Computed values

C6H14Cl3N2NaO8 [P-1] was studied in r²SCAN+rVV10, where its C24 equals 5.0 GPa, its C25 equals 0.3 GPa, its C26 equals 0.6 GPa, its C34 equals 0.3 GPa, its C35 equals -1.1 GPa and its C36 equals -0.9 GPa.
TiZr3Mg [#12] was studied in DFT-r2SCAN, where its Zr 4d partial density of states at the Fermi level per eV per Zr atom equals 0.88 and its Ti 3d partial density of states at the Fermi level per eV per Ti atom equals 0.82.
Within DFT-r2SCAN, ZrPuLiS4 [#74] is found to have an average net Bader charge per Li atom of 0.91 e, an average net Bader charge per Pu atom of 1.84 e, an average net Bader charge per Zr atom of 2.20 e and an average net Bader charge per S atom of -1.24 e.
Within DFT-r2SCAN, Mo3Ti4 [#8] is found to have a formation energy from the elements of -0.07 eV/atom.